First-principles data

an Mg atom occupying an W site in amorphous W64B20N16 (unweighted average over sites) was studied in DFT (r2SCAN) (remark: not checked against measurements; a learned potential made the glass; some hops end in hardly any well; only 2 sites gave a value; sites were chosen for an easy hop of the host's atom), where its barrier to hop into a neighbouring W vacancy equals 0.30 eV and its activation energy of the vacancy hop relative to W's own (barrier difference less binding) equals -1.15 eV.
A suspended (11-20)-oriented film, 0.68 nm in thickness, of ruthenium (P63/mmc, #194) (slab of 5 atomic layers, ordered H adlayer (5 atoms/nm²) on the top surface) was studied in RPBE on rescaled r2SCAN geometries (remark: not checked against measurements), where its adsorption energy per H atom (against ½ H2, negative if bound, without zero-point energy) equals -0.37 eV.
the reaction CH3CH2CH2* → CH3CHCH2* + H* on Al/Cu-terminated θ-CuAl2(101) was studied in RPBE//rev-vdW-DF2 (remark: not checked against measurements), where its reaction energy (each species adsorbed separately) equals 0.89 eV.
Within LAK on r2SCAN geometries, an O atom (bonded to 3 Ga; 2.62 Å from the defect) at an O vacancy holding one H (charge -1; as H on metal; the missing O was bonded to 2 Ga and 1 Zn; nearest metals Zn at 1.8 Å, Ga at 1.8 Å, Ga at 2.4 Å, Ga at 3.0 Å and Ga at 3.2 Å) in amorphous Ga-Zn oxide (Ga:Zn = 2:1) (remark: such values missed their lab check; a learned potential made the glass; it may ionize in a larger cell; metals trap two of the electrons) is found to have a quadrupole coupling C_Q of ¹⁷O of 4.98 MHz.
Within ωB97M-V//ωB97X-D3(BJ), the protolysis of Al(CH3CH(CH3)O)(CH3)2 by CH3OH in the gas phase, giving Al(CH3O)(CH3)2 and CH3CH(CH3)OH is found to have a Eckart tunneling factor at the highest transition state (100 °C) of 1, a Eckart tunneling factor at the highest transition state (200 °C) of 1, a Eckart tunneling factor at the highest transition state (300 °C) of 1 and a Eckart tunneling factor at the highest transition state (400 °C) of 1.
Within PBEsol ΔSCF on r2SCAN+rVV10 geometries, a C atom (bonded to H and 2 C, and to 2 Mo of the surface; one of 2 alike) of intact adsorbed CpH on uncovered (110) face of molybdenum (surface concentration Γ = 0.89 nm⁻²) (remark: its lab check passed, but had no case like this) is found to have a core-level C 1s binding energy (from the Fermi level, calibrated to one measured line) of 284.47 eV.
the elementary step RuF5* + AlH3* → AlH3F* + RuF4* on Al/Ru-terminated RuAl(110) was studied in rev-vdW-DF2 (remark: this method missed its lab check; a lower minimum lies just before the saddle; the top lies below the separated reactants or products), where its activation barrier from the separately adsorbed reactants equals -0.15 eV.
Within LAK on r2SCAN geometries, an O atom (bonded to 2 In and 1 Ga; 3.87 Å from the defect) (the lower in coupling of 2 such) at interstitial H (charge +1; as a hydroxyl; nearest metals In at 2.5 Å, In at 2.6 Å, In at 2.7 Å, In at 2.7 Å and Ga at 3.2 Å) in amorphous ternary oxide containing indium and gallium in a mole ratio of 2 to 1 (remark: such values missed their lab check; a learned potential made the glass; the sign means little, as η is near 1) is found to have a quadrupole coupling C_Q of ¹⁷O of -4.08 MHz.
Within rev-vdW-DF2, the reaction SiHCH3* → SiCH3* + H* on Si-terminated Mo5Si3(110) is found to have a Si-H distance in the transition state (breaking bond) of 1.89 Å, a magnitude of the transition state's imaginary frequency (rigid slab) of 181 cm-1, a net Bader charge on the adsorbate in the transition state of -0.10 e and a zero-point correction to the forward barrier of -0.06 eV.
complex of one oxygen vacancy and 2 hydrogen atoms near the a-HfO2/a-SiO2 interface (within non-crystalline HfO2, 2.0 Å from interface no. 1) was studied in hybrid DFT (HSE06) (remark: one site in one model), where its net spin moment (charge state 0) equals 0.00 μB.
Within PBEsol on rescaled r2SCAN geometries, interstitial B in tantalum nitride (P-62m, #189) (competing low-energy geometry, B_N plus the kicked-out N in an off-lattice position, B coordination: 5 Ta + 1 N, d(B–nearest ideal N site) = 0.06 Å) (remark: not checked against measurements) is found to have a relative energy (above r2SCAN's most stable site, which has B next to 1 N, host N displaced off the lattice sites; without zero-point energy) of 0.09 eV.
Within DFT (PBEsol), monoclinic (P21/c) ZrO2 with N on 1.56% of the anion sites and H on 1.56% of the anion sites (no external stress, supercell composition Zr32O62NH) (remark: not checked against measurements) is found to have a shortest edge of the pseudocubic cell of 5.134 Å, a middle edge of the pseudocubic cell of 5.204 Å and a longest edge of the pseudocubic cell of 5.301 Å.
Within r2SCAN+rVV10, (001)-oriented polar orthorhombic Hf0.5Zr0.5O2 (space group Pca2_1) between short-circuited titanium-terminated TiN(111) electrodes (8 cation planes thick, ordered alloy, rock-salt TiN strained to fit the film, abrupt single-domain model, polarization counted from cubic fluorite, with Hf in place of all the outermost cations at its top interface, at the top electrode) (remark: this method missed its lab check; includes any change in the interface's bonding) is found to have a change in the electron barrier on polarization switching (pointing away from the electrode minus toward it) of -0.15 eV and an effective screening length of -0.013 Å.
An O atom (bonded to 2 Ga and 1 Zn; 2.91 Å from the defect) at an O vacancy (charge +2; the missing O was bonded to 2 Ga and 1 Zn; nearest metals Ga at 2.0 Å, Zn at 2.5 Å, Zn at 3.1 Å, Ga at 3.2 Å and Zn at 3.4 Å) in amorphous In-Ga-Zn oxide (In:Ga:Zn = 1:3:6) was studied in DFT (r2SCAN) (remark: such values missed their lab check; a learned potential made the glass; includes a lasting rearrangement of the glass), where its quadrupole coupling C_Q of ¹⁷O equals -3.88 MHz and its field-gradient asymmetry η equals 0.58.
substitutional Cl at the O site in a-InGaZnO with In:Ga:Zn = 1:1:4 (in place of an O atom that had two Ga neighbors at 1.85 and 1.85 Å and one Zn neighbor at 1.92 Å) was studied in DD-PBE0 (remark: a learned potential made the glass; not checked against measurements; one site in one model), where its Fermi level, counted upwards from the conduction band minimum, at which the ion takes two electrons and parts into a neutral O vacancy and a distant ion (charge +1) equals -0.22 eV.
Within PBE0-D3(BJ)//ωB97X-D3(BJ), the pre-reaction complex of the gas-phase protolysis Nb(OH)Cl4 + H2O → Nb(OH)2Cl3 + HCl (spin-zero state) (remark: not checked against measurements) is found to have an enthalpy at 298 K relative to the separated reactants of -63.0 kJ/mol.
Within DFT (r2SCAN), an O atom (bonded to 3 Ga; 3.61 Å from the defect) at interstitial H (charge -1; as H on metal; nearest metals Ga at 1.7 Å, Ga at 1.8 Å, Ga at 2.7 Å, Ga at 3.2 Å and Ga at 3.2 Å) in amorphous ternary oxide containing indium and gallium in a mole ratio of 1 to 5 (remark: not checked against measurements; a learned potential made the glass; usually not the lowest form at this charge; without the cell's charged background, about 0.2 eV higher per unit of positive charge; with the core hole its sign may differ) is found to have an initial-state O 1s binding-energy shift (relative to its element's mean in the defect-free film) of 0.24 eV and an initial-state O 1s binding-energy shift (relative to the same atom without the defect) of -0.18 eV.
Within B3LYP-D4/C-PCM, the transition state in the aqueous cleavage of the Hf-O bond of Hf(OSiH3)2(OH)-OSiH3 (a cluster model of a silicate of Hf) by acid hydrolysis with H3O⁺ (3 further explicit waters, etchant at 1 mol/L, hydrolysis; at this point: Hf-O breaks) is found to have a Hf-O distance (bond to the leaving group) of 2.837 Å and a magnitude of the imaginary frequency of 118 cm-1.
Within r2SCAN ΔSCF on r2SCAN+rVV10 geometries, an O atom (bonded to C; O-C 1.14 Å; one of 4 alike) of intact adsorbed dicobalt hexacarbonyl tert-butylacetylene on O-covered Ir(111) (0.25 ML, fcc sites, 2×2) (surface concentration Γ = 0.98 nm⁻²) (remark: its lab check passed, but had no case like this; at best metastable, as a reacted form is lower; a charge-transfer final state, so the main line may lie higher) is found to have a core-level O 1s binding energy (from the Fermi level, calibrated to one measured line) of 532.90 eV.
Within harmonic transition-state theory on optB88-vdW//rev-vdW-DF2, RhCl(CO)2(a) → RhCl(CO)(a) + CO(a) on boron-precovered rhodium (211) at 10.3 B nm⁻² (periodic surface cell of 1.07 square nanometres) (remark: the same calculation in rev-vdW-DF2 missed its lab check on clean surfaces' barriers; may be too fast, as any rise to the separated fragments isn't counted) is found to have a log10 of the reaction probability per collision from the gas (300 °C) of 0.0.
the aqueous oxidation of the Si-Ge bond of Si(OH)2-Ge on an edge of a ten-atom cage cut from silicon and capped with H, as on a (100) face, with Si elsewhere (a cluster model of SiGe) by H2O2 (3 further explicit waters, etchant at 1 mol/L, multistep oxidation) was studied in ωB97M-V/SMD//B3LYP-D4 (remark: this method missed its lab check), where its Gibbs energy of the reactant complex relative to the separated reactants (25 °C) equals 15.3 kJ/mol, its Gibbs energy of the first intermediate relative to the separated reactants (adduct, 25 °C) equals 60.6 kJ/mol, its Gibbs energy of the second transition state relative to the separated reactants (2 H transfers, 25 °C) equals 70.5 kJ/mol, its Gibbs energy of the second intermediate relative to the separated reactants (adduct, 25 °C) equals 45.4 kJ/mol, its Gibbs energy of the third transition state relative to the separated reactants (Ge-O forms, Si-Ge breaks, O-O breaks and 3 H transfers, 25 °C) equals 80.8 kJ/mol and its Gibbs energy of the product complex relative to the separated reactants (25 °C) equals -434.8 kJ/mol.
the aqueous conversion of [Ba(C4H4O6)(H2O)6] (distorted tricapped trigonal prismatic, singlet, ligand bound by 2 alcohol OH and 1 carboxyl O, protonated at coordinated alcohol O ×2) to [Ba(C4H4O6)(H2O)7] (bicapped square antiprismatic, singlet, ligand bound by 2 alcohol OH and 1 carboxyl O, protonated at coordinated alcohol O ×2) (balanced by liquid water; ligand, in any protonation state: L-tartrate) was studied in r2SCAN-D4/SMD//B3LYP-D4 with no outer waters (remark: not checked against measurements), where its standard Gibbs energy change at 25 °C equals 16.4 kJ/mol.
A B atom (bonded to 3 Cl, and to O of the surface) of intact adsorbed BCl3 on AlN(0001), with OH on three in four of the top Al atoms and H2O on the rest (coverage 1.00 per nm²) was studied in HSE06 ΔSCF on r2SCAN+rVV10 geometries (remark: not checked against measurements; the slab has an unscreened polarization field; the surface is metastable, as it has a lower form; a bond of the surface opens), where its core-level B 1s binding-energy shift (relative to B bonded to 3 Cl in gaseous BCl3) equals -2.52 eV.
Within TASK, a Ga vacancy with added 3 H near the interface of Al2O3 on GaN(0001) (0.8 Å into the GaN from interface 1, the Ga face, (0001), of GaN against Al2O3) (remark: one site in one model; a metastable level in HSE06; the defect moves or rebonds away from this site; includes a wider rearrangement of the stack; the same calculation in HSE06 missed its lab check) is found to have a transition level above valence band of GaN (+3/+2) of 0.92 eV.